Calculated properties

Calculations on an ordered alloy with Sc on 1 of 6 Al sites in AlN (P63mc) (wurtzite structure, neutral Al5ScN6 cell of symmetry P31m, in tension along [0001], other stresses relaxed) with RPBE yield a tensile Cauchy stress σ at a strain of 1% of 2.33 GPa, a tensile Cauchy stress σ at a strain of 2.5% of 5.99 GPa, a tensile Cauchy stress σ at a strain of 5% of 12.3 GPa, a tensile Cauchy stress σ at a strain of 7.5% of 18.4 GPa, a tensile Cauchy stress σ at a strain of 10% of 24.0 GPa and a tensile Cauchy stress σ at a strain of 12.5% of 28.6 GPa.